Simulation summary

Within DFT (r2SCAN), GeIn2La5 (space group Pbam) is found to have a ρ_calc of 6.51 g/cc, a decomposition energy (negative if stable) of 44 meV atom⁻¹, an E_coh per atom of 4.15 eV atom⁻¹ and a DOS at the Fermi level of 0.81 per eV per atom.
Al7Co2Fe2 (space group I4/mmm) was studied in DFT (r2SCAN), where its current spin polarization (I_maj − I_min)/(I_maj + I_min) equals 0.00 %, its ω_p,min over all directions equals 0.53 eV, its max. eigenvalue of the ω_p tensor equals 2.57 eV, its ρ × λ equals 41.3 10⁻¹⁶ Ω m², its ρλ figure of merit along the optimum axis equals 28.7 10⁻¹⁶ Ω m² and its resistivity–mean free path product along the least favorable axis equals 357.2 10⁻¹⁶ Ω m².
A neutral v_Rh center in La3Rh2 (space group R-3) was studied in DFT (r2SCAN), where its vacancy-induced Δμ_tot equals 0.29 μ_B.
BaMgTe2 (space group Pnma) was studied in r²SCAN+rVV10, where its enthalpy of formation equals -1.5 eV atom⁻¹.
Within r²SCAN+rVV10, ClO2SbZn (space group P21/m) is found to have an enthalpy of formation of -1.5 eV atom⁻¹.
Ge3Lu5 (11-22) (space group P63/mcm) was studied in DFT (r2SCAN), where its work function equals 3.5 eV.
Within hybrid DFT (HSE06), BeAl2Te4 (space group I-4) is found to have a calculated energy gap of 2.5 eV.
Te2TlY (space group R-3m) was studied in r²SCAN+rVV10, where its atomic volume equals 34 Å3/atom.
Bi6InO36Y17 (001) (space group P1) was studied in DFT (r2SCAN) (remark: may be polar), where its surface energy γ equals 1.1 J/m².
MgCu2-type Al2Sr (100) (space group Fd-3m) was studied in DFT (r2SCAN), where its surface energy γ equals 0.8 J/m².
Ba2Ni2Si (space group R-3m) was studied in r²SCAN+rVV10, where its K_0 equals 31 GPa.
Within r²SCAN+rVV10, AsInS4 (space group I-4) is found to have a dS/dΩ of the strongest Raman line with ω > 50 cm⁻¹ of 2558.0 10⁻⁹ per cm and steradian, a total Raman efficiency S_tot for shifts above 50 cm⁻¹ without LO lines of 9114.7 10⁻⁹ per cm and steradian, a strongest-peak-to-total Raman area ratio A_peak/A_total of 28 % and a highest Γ-point phonon frequency without LO–TO splitting of 411 1/cm.
When Al0.8Ga0.2Sb (alloy, F-43m) is measured, the band gap is 1.49 eV (300 K, cast ingot, p-type 8.6e17 to 2.8e18 cm-3, optical). Al4GaSb5 (space group Imm2) was studied in hybrid DFT (HSE06), where its calculated minimum vertical gap between the valence and conduction bands equals 1.81 eV, its calculated band gap with SOC equals 1.35 eV, its ρ_calc equals 4.46 g/cc and its decomposition energy (negative if stable) equals 2 meV atom⁻¹.
Rh2SiSr2 (space group C2/c) was studied in DFT (r2SCAN), where its total magnetic moment per atom equals 0.0 μB/atom.
Within r²SCAN+rVV10, Ag16Hg7S24Se8Sn8Ti (space group Cm) is found to have an enthalpy of formation of -0.3 eV atom⁻¹.
Fe3Ni12Rh (space group P4/mmm) was studied in DFT (r2SCAN), where its total magnetic moment per atom equals 1.2 μB/atom.
Within DFT (r2SCAN), AcAlO3 (space group Pm-3m) is found to have an enthalpy of formation of -3.6 eV atom⁻¹.
Within G₀W₀@r²SCAN, zircon-type ScAsO4 (space group I41/amd) (start: r²SCAN) is found to have a lowest direct r2SCAN+G0W0 bandgap of 6.98 eV and a r2SCAN-based G0W0 direct–fundamental gap difference of 0.00 eV.
An O_i center in NTa3Zr3 (space group Fd-3m) was studied in DFT (r2SCAN), where its binding energy of a single interstitial O atom equals 5.32 eV, its excess volume of the cell with one added O atom over the pristine cell equals 1.9 Å^3 and its change in total magnetic moment of the cell on adding one O atom equals 0.00 μ_B.
Within DFT (r2SCAN), V4C3H (01-18) (space group R-3m) is found to have a work function of 4.1 eV.
Mg2Sc2Y (space group Cmcm) was studied in DFT (PBEsol), where its total magnetic moment per atom equals 0.0 μB/atom.
Within DFT (r2SCAN), Al2CaNi3 (20-21) (space group P6/mmm) (spin polarisation off) is found to have a surface energy γ of 1.6 J/m².
The (10-12) surface of GaZr4N3 (space group P63/mmc) was studied in DFT (PBEsol), where its work function equals 3.1 eV.
Within r²SCAN+rVV10, AlInN2 (100) (space group Pna21) is found to have a semilocal EA of 3.85 eV and a semi-local DFT ionization potential (IP) of 5.89 eV.